| formula | case | functional | remark | result |
|---|---|---|---|---|
| bare Ta(110) surface | surface Ta atom (bonded to H and 10 Ta; level with the adsorbate-free surface's top heavy atom; one of 2 alike) beside the adsorbed product of the step SiH4 → SiH3* + H*, θ = 0.81 nm⁻² | PBEsol ΔSCF on r2SCAN+rVV10 geometries | its lab check passed, but had no case like this; the product may have lower forms | Ta 4f7/2 BE (vs. E$_F$, one-point calibration to experiment) 21.87 eV; XPS chemical shift of Ta 4f7/2 from the substrate component 0.30 eV |
| Si(100)-(2×1), with one F on each dimer atom | Ta atom (in C8H24N4Ta; bonded to 4 N, and to F of the surface) of reacted Ta(NMe2)5 (split into C8H24FN4Ta (with F from the slab, with no bond to the surface) and C2H6N (on Si)), coverage 0.85 per nm² | HSE06 ΔSCF on r2SCAN+rVV10 geometries | its lab check passed, but had no case like this; its calibration, in a metal, may not carry over; other products may be lower; less sure for a transition metal in a compound | Ta 4f7/2 binding energy (referenced to the vacuum level of the adsorbate-free surface, calibrated to one measured line) 30.30 eV |
| bare cubic TaN(100), distorted | surface Ta atom (bonded to 5 N, and to 2 C of the adsorbate; 0.6 Å below the adsorbate-free surface's top heavy atom; one of 2 alike) beside intact adsorbed benzene, coverage 0.65 per nm² | PBEsol ΔSCF on r2SCAN+rVV10 geometries | its lab check passed, but had no case like this; the thin slab distorts; the surface is metastable, as it has a lower form; the slab is probably too thin, so it may be 0.4 eV off; its calibration, in a metal, may not carry over | Ta 4f7/2 BE (vs. E$_F$, one-point calibration to experiment) 23.75 eV |
| monoclinic ZrO$_2$(001) hydroxylated to 7.5 bridged OH groups/nm² | Ta atom (in C8H24N4Ta; bonded to 4 N, and to 2 O of the surface) of the adsorbed product of the step O-H* + Ta(NMe2)5 → O-Ta(NMe2)4* + HNMe2, θ = 0.93 nm⁻² | r2SCAN ΔSCF on r2SCAN+rVV10 geometries | its lab check passed, but had no case like this; its calibration, in a metal, may not carry over; the product may have lower forms; less sure for a transition metal in a compound | Ta 4f7/2 binding energy (referenced to the vacuum level of the adsorbate-free surface, calibrated to one measured line) 30.10 eV |